[LDA] Sc2PtAl4Ge2 (No. 139): mean density of states in a window of roughly ±0.2 eV centred on E_F = 0.408 states/eV per atom
[r2SCAN+D3(BJ)] Cd5ZnS3Se3 (No. 156): average electron effective mass = 0.13 m_e
[PBEsol+DMFT] RbCrSnSe4 (No. 1), P1 site ordering, fraction of unlike pairs = 56%: maximum PM-phase persistent d-shell moment = 3.252 μB, largest instantaneous d-shell magnetic moment = 3.461 μB
[HSE06] La4InGa3O12 (No. 2): D_calc = 7.180 g/cm^3, nearest-neighbor distance averaged over all atoms = 2.069 angstrom, a-axis lattice constant = 5.560 angstrom, lattice parameter b = 5.628 angstrom, lattice parameter c = 7.920 angstrom, average distance from the In site to its 6 nearest neighbors = 2.130 angstrom
[r2SCAN] Y3Fe3Sn (No. 63): magnetic moment = 0.83 μ_B/atom
[PBEsol] TaRu7 (Fm-3m): ΔE_f = -0.03 eV per atom
[PBEsol] Y2TaNbO8 (No. 30), pressure: 12 GPa (remark: doubtful): average electron effective mass = 1.04 m_e
[PBEsol] Ba2SrSn3O9 (No. 123): ΔE_f = -2.33 eV per atom
[PBEsol] Pt5Zn (P4/mmm): mean density of states in a window of roughly ±0.2 eV centred on E_F = 1.257 states/eV per atom, Hill shear modulus = 68.82 GPa, E_VRH = 189.5 GPa, stiffness matrix element C11 = 402.4 GPa, stiffness matrix element C12 = 162.0 GPa, stiffness matrix element C13 = 217.8 GPa
[r2SCAN+D3(BJ)] HfPtSe4 (No. 1): ΔE_f = -0.93 eV per atom
[PET-MAD-S 1.6 (machine-learned potential)] AuNi2InSn4 (No. 164), (11-20) plane strained biaxially by +0.5%: energy relative to the unstrained structure = 0.489 meV per atom, average in-plane normal stress (+ tensile, − compressive) = 0.731 GPa
[r2SCAN] InGeSb (No. 8): mean density of states in a window of roughly ±0.4 eV centred on E_F = 0.385 states/eV per atom